DFT results

At the r²SCAN level, orthorhombic CoTeI in Pmmn shows an electronic DOS in a window of about ±0.4 eV centered on the Fermi energy of 0.379 states/eV per atom. At the r²SCAN level, monoclinic VZn₂CdGa₃ in C2/m shows an electronic DOS in a window of about ±0.4 eV centered on the Fermi energy of 0.306 states/eV per atom, a shear modulus (VRH average) of 56.75 GPa, a Young's modulus E in the Hill approximation of 142.6 GPa, a Poisson's ratio νH in the Hill approximation of 0.257, a polycrystalline longitudinal sound velocity of 4.913 km s⁻¹ and an isotropic aggregate VS of 2.811 km s⁻¹.